Crystal & Space group & Functional & Result \\
\hline
Ca$_{3}$LaRh & C2/m & r2SCAN meta-GGA & average volume per atom 35.2 Å³ per atom \\
Ta5Nb5Mo2 & C2/m & r2SCAN meta-GGA & minimum Ta–Mo interatomic distance 2.76 angstrom; minimum Nb–Mo interatomic distance 2.78 angstrom; shortest Nb–Nb distance 2.80 angstrom; shortest Ta–Ta distance 2.85 angstrom \\
NiCrO$_{3}$ & P$\bar{1}$ & r2SCAN+U & bulk elastic modulus 204 GPa \\
Hf2NiSn & P21/m & r2SCAN meta-GGA & hyperbolic bandwidth 0.00 eV; interband ε$_{2}$ averaged over 800–2500 nm 33 \\
K$_{2}$VCl$_{4}$F & P4/mmm & r2SCAN+U+rVV10 shifted to the HSE06 gap & long-wavelength index of refraction 1.65; optical permittivity ε$_{opt}$ 2.72; index of refraction at 589 nm 1.67; optical anisotropy Δn in the long-wavelength limit 0.099; double refraction for 589 nm light 0.111; Abbe number 35 \\
GeTeSe & P2$_{1}$/m & r2SCAN+rVV10 & ratio of bulk to shear moduli (K/G) 1.30; longitudinal speed of sound 3.04 km/s; shear sound velocity 1.87 km/s; mean sound velocity v$_{m}$ 2.07 km/s; characteristic Debye temperature Θ 205 K; κ$_{L}$,min 0.42 W/(m·K) \\
La$_{2}$GeTaN$_{5}$ & Cmc2$_{1}$ & HSE06 hybrid DFT & calculated E$_{g}$^dir 1.76 eV; calculated E$_{gap}$ with SO coupling 1.44 eV; calculated smallest direct gap including spin–orbit coupling (SOC) 1.75 eV \\
Sc$_{2}$Hf$_{2}$Zr$_{3}$ & C2/m & r2SCAN meta-GGA & plasma frequency 3.08 eV; rms electron group velocity at E$_{F}$ 3.12 ×10⁵ m/s; ρ$_{0}$ × λ 16.9 ×10⁻¹⁶ Ω m²; plasma frequency along the direction where it is lowest 2.43 eV; maximum plasma frequency 3.64 eV; resistivity × MFP along the best axis 12.2 ×10⁻¹⁶ Ω m² \\
NbPdAu & I4mm & r2SCAN meta-GGA & ρλ figure of merit along the worst transport axis 11.0 ×10⁻¹⁶ Ω m² \\
CsRbMgI4 & P21/m & r2SCAN+rVV10 & Rb quadrupolar coupling magnitude 7.30 MHz; frequency of the uppermost Rb NQR line 3.77 MHz; V$_{zz}$(Mg) -0.25 ×10²¹ V/m²; Mg quadrupolar asymmetry parameter η$_{Q}$ 0.04; Mg quadrupolar coupling magnitude 1.20 MHz; frequency of the uppermost Mg NQR line 0.361 MHz \\
Rb$_{2}$ScInTe$_{4}$ & I$\bar{4}$2m & r2SCAN+rVV10 & average volume per atom 35.9 Å³ per atom \\
AgCu3Ta4O12 & Im-3 & r2SCAN meta-GGA & V$_{zz}$(Ag) 0.00 ×10²¹ V/m²; V$_{zz}$(Cu) 9.82 ×10²¹ V/m²; Cu quadrupolar asymmetry parameter η$_{Q}$ 0.20; Cu quadrupolar coupling magnitude 52.2 MHz; frequency of the uppermost Cu NQR line 26.3 MHz; V$_{zz}$(Ta) 2.97 ×10²¹ V/m² \\